Simulation summary

DFT (LDA) predicts that a neutral P vacancy in In2NP (space group R3m) (28-atom cell) (remark: doubtful: the average over energy may be far from the value at the Fermi level itself, and can even change the other way) has a near-Fermi-level density of states (DOS, window half-width ≈ 0.4 eV) of 0.091 states/eV per atom. DFT-PBE predicts that N(i)^{0} in face-centered cubic Al (simulation box of 27 atoms) (remark: doubtful: the k-mesh, or the interpolation on it, may be too coarse) has a near-Fermi-level density of states (DOS, window half-width ≈ 0.4 eV) of 0.382 states/eV per atom. optB88-vdW predicts that TiTaAlC (space group #164) has a near-Fermi-level density of states (DOS, window half-width ≈ 0.4 eV) of 0.315 states/eV per atom. DFT-PBE gives Se(As) in ordered In0.5Al0.5As0.5Sb0.5 (space group #160) (with 25% selenium) a near-Fermi-level density of states (DOS, window half-width ≈ 0.4 eV) of 0.421 states/eV per atom.